Simulation summary

Formula	System	Theory	Result
free monolayer of h-BN	recoil ejection of N from the surface, kick 50° from the outward normal at a random open azimuth to the N atom, which has 3 N-B bonds to the surface and is outermost, 4.06 nm² cell at 0 K, one trajectory after a recoil of 21.58 eV	r2SCAN molecular dynamics	force pulling the N atom back toward the surface at 5.01 fs -0.56 eV/Å; force pulling the N atom back toward the surface at 9.82 fs 3.42 eV/Å; force pulling the N atom back toward the surface at 14.78 fs 3.24 eV/Å; force pulling the N atom back toward the surface at 20.58 fs 3.79 eV/Å; force pulling the N atom back toward the surface at 27.78 fs 3.26 eV/Å; force pulling the N atom back toward the surface at 37.45 fs 1.56 eV/Å
bare θ-TaN(0001), ending in Ta	recoil ejection of N from the surface, kick along the outward normal to the N atom, which has 6 N-Ta bonds to the surface and lies 1.47 Å below the highest atom, 0.89 nm² cell at 0 K, one trajectory after a recoil of 11.13 eV	r2SCAN molecular dynamics	force pulling the N atom back toward the surface at 4.48 fs 7.18 eV/Å; force pulling the N atom back toward the surface at 9.9 fs 6.23 eV/Å; force pulling the N atom back toward the surface at 15.7 fs -3.18 eV/Å; force pulling the N atom back toward the surface at 21.99 fs -4.85 eV/Å; force pulling the N atom back toward the surface at 26.33 fs 1.17 eV/Å; force pulling the N atom back toward the surface at 31.66 fs 5.32 eV/Å